Simulation summary

[r2SCAN meta-GGA] filled skutterudite UFe4P12: maximum local moment m_max = 1.91 μB, magnetization = 0.10 T; vs experiment: saturation moment per atom 0.112 μB (filled skutterudite, single crystal, 1.9 K, magnetisation reached at 3 T)
[r2SCAN+U] MgVP4O12 (space group C2/c) (remark: the magnetic order is undecided): maximum local moment m_max = 2.25 μB, magnetization = 0.16 T, ferromagnetic stabilization energy relative to the lowest competing magnetic order = 0.0 meV per magnetic atom
[r2SCAN meta-GGA] Gd2MgBe2Si2O10 (space group P21/c) (remark: the magnetic order is undecided): maximum local moment m_max = 6.88 μB, magnetization = 0.00 T, ferromagnetic stabilization energy relative to the lowest competing magnetic order = 0.0 meV per magnetic atom
[r2SCAN+rVV10] Zr4In2C3 (space group P-3m1) (remark: the magnetic order is undecided): maximum local moment m_max = 0.05 μB, magnetization = 0.03 T, magnitude of the spin polarization at the Fermi level = 3 %